Computed values

TiZrPTe2, sheet, uniaxial ΔL/L0 = +4.8% along the in-plane direction orthogonal to a shortest lattice vector; PET-OMat-S (machine-learned potential); strain-induced change in total energy 14.68 meV atom⁻¹; 2D uniaxial stress σ (positive in tension) 3.952 N/m
GeSiO4 (#5); HSE06; calculated Eg (direct) 5.831 eV
Zn3CdS2Te2 (#123); PET-MAD-S 1.6 (machine-learned potential); formation energy per atom -0.3 eV atom⁻¹
Rb3TaO8 (#121), +2.4% uniaxial deformation along [100]; LDA; strain-induced change in total energy 1.925 meV atom⁻¹; uniaxial stress (tension positive) 1.895 GPa
Ba4AlGa3Si4H4 (#156); HSE06; calculated Eg (direct) 1.467 eV
Ge3Si3N8 (#146), biaxial ε∥ = +1.2%, (10-10) plane; optB88-vdW; calculated Eg (direct) 2.759 eV
LuSnPBr (R3m), +1.5% uniaxial strain along [0001]; rVV10; mean ε_trans -0.213 %
Ta2Ru2IrCo3 (#12), biaxial ε∥ = -0.75%, (001) plane; PBE; N(E) within ~0.2 eV of EF 0.942 states/eV per atom
GeInSbTe4, sheet; PBE+rVV10L (remark: doubtful); IP 5.3 eV
InCuO (#67), at 15 GPa; PBE; N(E) within ~0.4 eV of EF 0.238 states/eV per atom
PtNi3Ge4 (#26), +3% uniaxial deformation along [100]; LDA; cell parameter a 7.111 Å; b-axis lattice constant 5.745 Å; c lattice constant 5.354 Å; theoretical density 10.05 g/cm3; mean NN distance 2.341 Å; d_min(Ge–first shell) 2.313 Å
MoCo2 (#227), +0.75% uniaxial deformation along [001]; EAM (force field); strain-induced change in total energy 0.332 meV atom⁻¹; uniaxial stress (tension positive) 1.093 GPa